Computed values

Crystal & Symmetry & Case & Theory & Theoretical band gap E$_g$ [eV] \\
\hline
DyCuPb & F-43m & - & LDA & 0.00 \\
IrNiCu$_2$ & C2/m, no. 12 & +2% biaxial strain in (100), no Poisson relaxation & HSE06 & 0.00 \\